Calculated properties

monoclinic HfZrO4 [P2_1, no. 4], N incorporated on the O sublattice, ordered alloy, substitution at a 2a site surrounded by 2 zirconium, 1 hafnium and 1 oxygen atoms, on average 2.21 Å away
functional: DD-RSH-CAM
remark: this method missed its lab check
transition level above valence band (+4/+3): 1.68 eV
transition level below conduction band (+4/+3): 5.06 eV
transition level above valence band (0/-1): 2.93 eV
transition level below conduction band (0/-1): 3.81 eV

clean Cu(111), reaction AlMe2(OiPr) → AlMe2* + OiPr* (AlMe2(OiPr) = isopropoxodimethylaluminium), 0.88 nm² surface unit cell
functional: optB88-vdW//r2SCAN+rVV10
remark: r2SCAN+rVV10 missed its lab check on barriers
activation barrier (from the adsorbed state): 0.88 eV
transition-state energy (relative to the separated reactants): -0.41 eV

Mo(110) with one threefold-site O atom per two top-layer Mo atoms (2×1 periodicity), C atom (bonded to 2 H and 2 C; 1.9 Å above the adsorbate-free surface's top heavy atom) of intact adsorbed 3-hexyne, adsorption density 0.89 nm⁻²
functional: r2SCAN on r2SCAN+rVV10 geometries
remark: a bond of the surface opens
Bader charge of C (ground state): 0.06 e
Bader charge of C (with the core hole, counting its charge): -1.05 e
adsorbate's gain of Bader electrons with the core hole (which overstates the charge transfer): 0.57

reaction in which water breaks the Si-Cl bond of aqueous SiCl3-Cl, neat H₂O, associative path, 3 added explicit H₂O
functional: ωB97M-V/SMD//B3LYP-D4
remark: this method missed its lab check
electronic energy of the product complex relative to the separated reactants: -75.3 kJ/mol

Ge-I, Hf interstitial migration, path: the lowest for long-range travel, charge +2
functional: r²SCAN
migration barrier: 1.51 eV

initially bare TiN(100), after adsorbing 8.4 O per nm², removal of one surface atom as Ti(g), 0.71 nm² cell
functional: RPBE//r2SCAN+rVV10
remark: not checked against measurements; a rebuilt layer, which a real surface needn't reach; an upper bound; the slab may be too thin
removal energy (at the easiest site found, with any ligands taken from the surface): 9.24 eV

ZrO2 (polar orthorhombic, Pca2_1) co-doped with Y on 6.25% and Sc on 6.25% of cation sites, with charge-compensating vacancies on 3.12% of the O sublattice, zero external stress, random alloy modelled by one Zr28Y2Sc2O62 SQS
functional: GGA-PBEsol
remark: a more distorted form of the stress-free polar phase is lower
mean static permittivity (at fixed strain): 27.8
static permittivity along the long axis a (at fixed strain): 22.6
static permittivity along b (at fixed strain): 27.4
static permittivity along the polar axis c (at fixed strain): 33.2

HF/InP(110), clean surface, molecular adsorption, coverage 0.68 nm⁻²
functional: rev-vdW-DF2//r2SCAN+rVV10
remark: the same calculation in r2SCAN+rVV10 missed its lab check
adsorption energy (negative if bound): -0.57 eV